DFT results

r2SCAN ΔSCF on r2SCAN+rVV10 geometries predicts that a surface Cu atom (bonded to 9 Cu, and to I of the adsorbate; level with the adsorbate-free surface's top heavy atom; one of 3 alike) beside adsorbed atomic I on clean Cu(111) (1.14 nm⁻² coverage) (remark: its lab check passed, but had no case like this) has a Cu 2p3/2 binding energy (referenced to the Fermi level, calibrated to one measured line) of 932.70 eV, a Cu 2p3/2 chemical shift referenced to the substrate's own Cu 2p3/2 line of -0.11 eV, a Cu 2p3/2 initial-state shift vs. the substrate line of -0.21 eV and a final-state contribution to the Cu 2p3/2 core-level shift relative to the substrate peak of 0.10 eV.